At the PET-OMat-S (machine-learned potential) level, CdCu4S8Sn2Zn (space group P-42m) shows a V/N of 21.0 Å^3/atom.
At the GGA-PBEsol level, a 2D sheet of NbS2Te2Zr (strained +1.2% along both in-plane axes) shows a DOS within ~0.2 eV of EF of 0.607 states/eV per atom, an E_strain of 2.420 meV atom⁻¹ and a mean normal membrane stress (tension positive) of 0.881 N/m.
At the LDA level, Cl3CsSr (space group P1) (shear strain of +0.75% between the [100] and [010] directions) shows a calculated direct gap Eg,dir of 4.754 eV.
At the LDA level, CGaI (space group P-3m1) shows a V/N of 18.9 Å^3/atom.